First-principles data

Calculations on orthorhombic Rb$_2$RhCo$_2$S$_4$ (Fmmm, orthorhombic) with PET-OMat-S (machine-learned potential) yield a frequency of the lowest Γ-point optical mode (negative values denote imaginary frequencies) of 61.59 cm^-1.